transition-state theory on optB88-vdW//r²SCAN+rVV10 gives the reaction Ru(dmbd)(CO)3 → Ru(dmbd)(CO)2* + CO (Ru(dmbd)(CO)3 = tricarbonyl(2,3-dimethylbutadiene)ruthenium) on non-crystalline Al2O3 with 7.2 surface OH groups per square nanometer (in-plane cell area 1.11 nm², pressure of the gas 10 Pa) (remark: r2SCAN+rVV10 missed its lab check on sticking probabilities; one patch of a glass that a learned potential made; the slab has a lower form) an activation energy of the reaction from the adsorbed state, from the local Arrhenius slope at 250 °C of 1.50 eV, a log10 of the rate constant from the adsorbed state in s⁻¹ at 250 °C of -1.7, a log10 of the back-reaction rate constant in s⁻¹ at 250 °C of 7.5 and a log10 of the probability of reaction per gas-surface collision at 250 °C of -10.1.